Task: estimate the HSE06-D3(BJ)//r²SCAN+rVV10 result for a neutral S atom on P's site in GaP(001)-2×2:H (one H on each dimer, 1.18 nm² cell) (remark: r2SCAN+rVV10 missed its lab check; includes a rearrangement of the surface; its electronic state is in doubt).
Answer: segregation energy from the ninth atomic layer to the top atomic layer (a covered site) (negative if favourable) -0.73 eV, segregation energy from the ninth atomic layer to the top atomic layer (a threefold site next to one anion) (negative if favourable) -1.03 eV, segregation energy from the ninth atomic layer to the third atomic layer (negative if favourable) -0.30 eV and segregation energy from the ninth atomic layer to the fifth atomic layer (negative if favourable) -0.04 eV

Task: estimate the HSE06-D3(BJ)//r²SCAN+rVV10 result for a neutral Si atom on P's site in GaP(001)-2×2:H (one H on each dimer, 1.18 nm² cell) (remark: r2SCAN+rVV10 missed its lab check; its electronic state is in doubt).
Answer: segregation energy from the ninth atomic layer to the top atomic layer (a covered site) (negative if favourable) -1.07 eV, segregation energy from the ninth atomic layer to the top atomic layer (a threefold site next to one anion) (negative if favourable) -1.06 eV, segregation energy from the ninth atomic layer to the third atomic layer (negative if favourable) -0.57 eV, segregation energy from the ninth atomic layer to the fifth atomic layer (negative if favourable) -0.01 eV and segregation energy from the ninth atomic layer to the seventh atomic layer (negative if favourable) -0.06 eV